Q: What does PBEsol+DMFT give for Mn₇N₂Pd (P4/mmm, no. 123) (remark: not the ground state)?
A: The largest lasting moment of a d shell in the paramagnet is 3.381 μB and the largest instantaneous moment of a d shell is 3.576 μB.

Task: estimate the revTPSS result for FePd₃Pt₄ (I4/mmm, no. 139).
Answer: density of states within about 0.2 eV of the Fermi level 1.047 states/eV per atom, spin polarisation near the Fermi level -9.55 % and largest spin moment on one atom 3.286 μB

Task: estimate the DFT-LDA result for Ti4SnSiC2 (P-6m2).
Answer: theoretical band gap 0.00 eV

Task: estimate the r2SCAN+D3(BJ) result for HfZrTiS3Se3 (Cm).
Answer: theoretical band gap 0.44 eV